Calculated properties

Task: estimate the rev-vdW-DF2 result for Ta2MoTe3S3 (space group Cm).
Answer: volume per atom 22.6 Å3/atom